Simulation summary

- Sr₂MnTl₂O₆ (space group I4/mmm, no. 139): PBE+U V/N 15.0 Å³ per atom
- GeSi₂O₆ (space group C222, no. 21), +1.2% (001) biaxial strain: rigid-ion Morse (force field) V/N 15.0 Å³ per atom